{"formula": "gas-phase ligand exchange Cu(dmap)2 + SiH(CH3)3 → CuH(dmap) + Si(CH3)3(OCH(CH2N(CH3)2)(CH3))", "case": "dmap: 1-dimethylamino-2-propoxide", "xc": "transition-state theory with Eckart tunneling on PBE0-D3(BJ)//ωB97X-D3(BJ)", "remark": "not checked against measurements", "log10 of the bimolecular rate constant in cm³/(molecule·s) at 100 °C (high-pressure limit)": -22.0, "log10 of the bimolecular rate constant in cm³/(molecule·s) at 200 °C (high-pressure limit)": -20.7, "log10 of the bimolecular rate constant in cm³/(molecule·s) at 300 °C (high-pressure limit)": -19.9, "log10 of the bimolecular rate constant in cm³/(molecule·s) at 400 °C (high-pressure limit)": -19.3}
{"formula": "gas-phase ligand exchange Ti(CH3)2Cp2 + SiH3N(CH3)2 → Ti(N(CH3)2)(CH3)Cp2 + SiH3CH3", "xc": "transition-state theory with Eckart tunneling on PW6B95-D3(BJ)//ωB97X-D3(BJ)", "remark": "not checked against measurements", "log10 of the bimolecular rate constant in cm³/(molecule·s) at 100 °C (high-pressure limit)": -37.8, "log10 of the bimolecular rate constant in cm³/(molecule·s) at 200 °C (high-pressure limit)": -33.7, "log10 of the bimolecular rate constant in cm³/(molecule·s) at 300 °C (high-pressure limit)": -30.9, "log10 of the bimolecular rate constant in cm³/(molecule·s) at 400 °C (high-pressure limit)": -29.0}
{"formula": "gas-phase addition WOF4 + SiH3N(CH3)2 → W(N(CH3)2)(SiH3O)F4", "xc": "transition-state theory with Eckart tunneling on r2SCAN-D4//ωB97X-D3(BJ)", "remark": "not checked against measurements; may be far slower at low pressure", "log10 of the bimolecular rate constant in cm³/(molecule·s) at 100 °C (high-pressure limit)": -18.1, "log10 of the bimolecular rate constant in cm³/(molecule·s) at 200 °C (high-pressure limit)": -17.7, "log10 of the bimolecular rate constant in cm³/(molecule·s) at 300 °C (high-pressure limit)": -17.4, "log10 of the bimolecular rate constant in cm³/(molecule·s) at 400 °C (high-pressure limit)": -17.1}
{"formula": "the gas-phase abstraction Cu(dmap)2 + H → Cu(CH3N(CH3)CH2C(CH3)O)(dmap) + H2", "case": "dmap: 1-dimethylamino-2-propoxide", "xc": "transition-state theory with Eckart tunneling on PW6B95-D3(BJ)//ωB97X-D3(BJ)", "remark": "not checked against measurements; spin-contaminated", "log10 of the bimolecular rate constant in cm³/(molecule·s) at 100 °C (high-pressure limit)": -10.5, "log10 of the bimolecular rate constant in cm³/(molecule·s) at 200 °C (high-pressure limit)": -10.5, "log10 of the bimolecular rate constant in cm³/(molecule·s) at 300 °C (high-pressure limit)": -10.5, "log10 of the bimolecular rate constant in cm³/(molecule·s) at 400 °C (high-pressure limit)": -10.5}
{"formula": "gas-phase abstraction from Al(C2H5)3 by atomic bromine to form Al(C2H4)(C2H5)2 and HBr", "xc": "transition-state theory with Eckart tunneling on PBE0-D3(BJ)//ωB97X-D3(BJ)", "remark": "overstated, as the saddle lies below the reactants; the pair may be trapped as a complex", "log10 of the bimolecular rate constant in cm³/(molecule·s) at 100 °C (high-pressure limit)": -9.7, "log10 of the bimolecular rate constant in cm³/(molecule·s) at 200 °C (high-pressure limit)": -10.1, "log10 of the bimolecular rate constant in cm³/(molecule·s) at 300 °C (high-pressure limit)": -10.4, "log10 of the bimolecular rate constant in cm³/(molecule·s) at 400 °C (high-pressure limit)": -10.6}
{"formula": "gas-phase abstraction Ru(MeCp)2 + CH3 → Ru(cyclo[C(CH2)CHCHCHCH])(MeCp) + CH4", "xc": "transition-state theory with Eckart tunneling on PW6B95-D3(BJ)//ωB97X-D3(BJ)", "remark": "not checked against measurements", "log10 of the bimolecular rate constant in cm³/(molecule·s) at 100 °C (high-pressure limit)": -16.3, "log10 of the bimolecular rate constant in cm³/(molecule·s) at 200 °C (high-pressure limit)": -15.7, "log10 of the bimolecular rate constant in cm³/(molecule·s) at 300 °C (high-pressure limit)": -15.2, "log10 of the bimolecular rate constant in cm³/(molecule·s) at 400 °C (high-pressure limit)": -14.8}
{"formula": "gas-phase reaction B(CH3)(OCH3)2 + CH3OH → B(OCH3)3 + CH4", "xc": "transition-state theory with Eckart tunneling on PW6B95-D3(BJ)//ωB97X-D3(BJ)", "remark": "the same calculation in ωB97M-V missed its lab check on rates", "log10 of the bimolecular rate constant in cm³/(molecule·s) at 100 °C (high-pressure limit)": -34.1, "log10 of the bimolecular rate constant in cm³/(molecule·s) at 200 °C (high-pressure limit)": -30.2, "log10 of the bimolecular rate constant in cm³/(molecule·s) at 300 °C (high-pressure limit)": -27.5, "log10 of the bimolecular rate constant in cm³/(molecule·s) at 400 °C (high-pressure limit)": -25.6}
{"formula": "gas-phase protolysis NbH3Cp2 + N2H4 → NbH3(NH2NH)Cp + CpH", "xc": "transition-state theory with Eckart tunneling on r2SCAN-D4//ωB97X-D3(BJ)", "remark": "the same calculation in ωB97M-V missed its lab check on rates", "log10 of the bimolecular rate constant in cm³/(molecule·s) at 100 °C (high-pressure limit)": -29.0, "log10 of the bimolecular rate constant in cm³/(molecule·s) at 200 °C (high-pressure limit)": -25.9, "log10 of the bimolecular rate constant in cm³/(molecule·s) at 300 °C (high-pressure limit)": -23.9, "log10 of the bimolecular rate constant in cm³/(molecule·s) at 400 °C (high-pressure limit)": -22.4}
{"formula": "gas-phase reaction AlCl3 + PH3 → Al(PH2)Cl2 + HCl", "xc": "transition-state theory with Eckart tunneling on CCSD(T)//ωB97X-D3(BJ)", "remark": "the same calculation in ωB97M-V missed its lab check on rates", "log10 of the bimolecular rate constant in cm³/(molecule·s) at 100 °C (high-pressure limit)": -27.1, "log10 of the bimolecular rate constant in cm³/(molecule·s) at 200 °C (high-pressure limit)": -24.1, "log10 of the bimolecular rate constant in cm³/(molecule·s) at 300 °C (high-pressure limit)": -22.1, "log10 of the bimolecular rate constant in cm³/(molecule·s) at 400 °C (high-pressure limit)": -20.7}
{"formula": "gas-phase reaction PtF6 + HCl → PtClF5 + HF", "xc": "transition-state theory with Eckart tunneling on ωB97M-V//ωB97X-D3(BJ)", "remark": "this method missed its lab check on rates; overstated, as the saddle lies below the reactants; strong spin-orbit coupling is left out", "log10 of the bimolecular rate constant in cm³/(molecule·s) at 100 °C (high-pressure limit)": -11.1, "log10 of the bimolecular rate constant in cm³/(molecule·s) at 200 °C (high-pressure limit)": -11.0, "log10 of the bimolecular rate constant in cm³/(molecule·s) at 300 °C (high-pressure limit)": -11.0, "log10 of the bimolecular rate constant in cm³/(molecule·s) at 400 °C (high-pressure limit)": -11.0}
{"formula": "gas-phase abstraction pathway from Pt(CH3)2(CO)2 + OH to Pt(CH2)(CH3)(CO)2 + H2O", "xc": "transition-state theory with Eckart tunneling on r2SCAN-D4//ωB97X-D3(BJ)", "remark": "not checked against measurements; overstated, as the saddle lies below the reactants", "log10 of the bimolecular rate constant in cm³/(molecule·s) at 100 °C (high-pressure limit)": -9.7, "log10 of the bimolecular rate constant in cm³/(molecule·s) at 200 °C (high-pressure limit)": -10.2, "log10 of the bimolecular rate constant in cm³/(molecule·s) at 300 °C (high-pressure limit)": -10.5, "log10 of the bimolecular rate constant in cm³/(molecule·s) at 400 °C (high-pressure limit)": -10.8}
{"formula": "gas-phase abstraction pathway from GaF3 + GeH3 to GaF2 + GeH3F", "xc": "transition-state theory with Eckart tunneling on PW6B95-D3(BJ)//ωB97X-D3(BJ)", "remark": "overstated, as the saddle lies below the reactants", "log10 of the bimolecular rate constant in cm³/(molecule·s) at 100 °C (high-pressure limit)": -10.4, "log10 of the bimolecular rate constant in cm³/(molecule·s) at 200 °C (high-pressure limit)": -11.0, "log10 of the bimolecular rate constant in cm³/(molecule·s) at 300 °C (high-pressure limit)": -11.3, "log10 of the bimolecular rate constant in cm³/(molecule·s) at 400 °C (high-pressure limit)": -11.6}